HfTaTiVSi₈ (Cm) / RPBE (remark: doubtful: it includes the strain energy of another functional's geometry) / enthalpy of mixing ΔH_mix from the Cm end members Hf₂TiVSi₈ and Ta₂TiVSi₈: 1.250 meV atom⁻¹